First-principles data

| compound | space group | method | maximum site-projected spin moment [μ_B] |
|---|---|---|---|
| cubic SiTiV | F-43m | HSEsol | 2.759 |
| Cu2FeInF7 | Imma | PBE+U | 3.780 |